{"compound": "PbCd2S3", "space_group": "Imm2, no. 44", "system": "(100) surface plane, slab thickness = 4.2 Å", "method": "DFT-PBEsol", "mean NN distance [angstrom]": 2.482, "film thickness measured between the outermost atomic centers [angstrom]": 2.974, "minimum interatomic distance [angstrom]": 2.438}
{"compound": "CuPt-ordered InGaSb2", "space_group": "R3m, no. 160", "system": "(11-20) surface plane, slab thickness = 6.7 Å", "method": "DFT-PBEsol", "mean NN distance [angstrom]": 2.692, "film thickness measured between the outermost atomic centers [angstrom]": 5.171, "minimum interatomic distance [angstrom]": 2.633}
{"compound": "Zr2TiNbN4", "space_group": "C2/m, no. 12", "system": "(010) surface plane, slab thickness = 4.7 Å", "method": "DFT-PBE", "mean NN distance [angstrom]": 2.139, "film thickness measured between the outermost atomic centers [angstrom]": 3.056, "minimum interatomic distance [angstrom]": 2.037}
{"compound": "rock-salt LaSe", "system": "(110) surface plane, slab thickness = 17.0 Å", "method": "DFT-PBEsol", "mean NN distance [angstrom]": 2.973, "film thickness measured between the outermost atomic centers [angstrom]": 15.05, "minimum interatomic distance [angstrom]": 2.877}